First-principles data

Compound	System	Method	Remark	¹⁷O quadrupolar coupling constant C_Q [MHz]	Electric-field-gradient (EFG) asymmetry η
low-density amorphous InGaZnO₄ (5.53 g/cm³)	O atom (bonded to 1 Ga and 2 Zn; 2.69 Å from the defect) at interstitial H (charge +1; as a hydroxyl; nearest metals Zn at 2.5 Å, Ga at 2.7 Å, In at 2.8 Å, Zn at 2.9 Å and Zn at 3.0 Å)	r²SCAN	such values missed their lab check; a learned potential made the glass	5.16	0.20